DFT results

When the (010) face of tantalum vanadium carbide (Ta<sub>2</sub>VC<sub>3</sub>) (Immm, orthorhombic) (4.4 Å thick layer) is calculated with GGA-PBEsol, the work function is 3.60 eV.